At the PBE level, SnSiO4 (space group Cmmm) (remark: doubtful; without LO-TO splitting) shows a top optical phonon of 804 cm-1.
According to PBE, cubic ZrO2 (space group Fm-3m) has a hole mass (harmonic mean over directions) of 0.712 m_e.